formula & system & theory & remark & result \\
\hline
bare 4H-SiC(11-20) & C atom (in CH3; bonded to 3 H, and to Si of the surface) of reacted InMe3 (split into CH3In (on C and Si), CH3 (on Si) and CH3 (on C)), coverage 0.93 per nm² & PBEsol ΔSCF on r2SCAN+rVV10 geometries & its lab check passed, but had no case like this; other products may be lower & C 1s core-level binding energy (CLBE, from the surface's pre-adsorption vacuum level, aligned to one measured peak) 288.76 eV; C 1s binding energy shift relative to the substrate peak 0.66 eV \\
aqueous cleavage of the Ge-Si bond of GeH2-Si on an edge of a ten-atom cage cut from silicon and capped with H, as on a (100) face, with Si elsewhere (a cluster model of SiGe) by OH⁻ & 3 further explicit waters, etchant at 1 mol/L, direct path with no adduct & ωB97M-V/C-PCM//B3LYP-D4 & this method missed its lab check; no saddle was found, so a constrained structure stands in for it & TS1 Gibbs energy at 25 °C referenced to the separated reactants (germanium–oxygen bond formation, germanium–silicon bond cleavage and hydrogen transfer) 90.6 kJ/mol \\
Zn atom dissolved interstitially in amorphous SiBCN with 8% H content & charge 0, mean over cells & HSE06 on r2SCAN geometries & not checked against measurements; the glass is a bond-switching model; the guest binds to a flaw of the glass in some cells & diffusion barrier for 10 Å of travel starting at the global-minimum site 3.33 eV \\
α-cristobalite SiO2(101) with 4.9 single silanols per nm² & band of the O-H stretch of weakly hydrogen-bonded OH bonded to Si (the higher in wavenumber of 2 such; 2 modes per cell) at the reacting site before the step O-H* + Si(nPr)Cl3 → O-Si(nPr)Cl2* + HCl, 1.6 nm² cell & PBEsol & not checked against measurements & per-cell infrared absorption intensity for light polarized normal to the surface 3.4 km/mol \\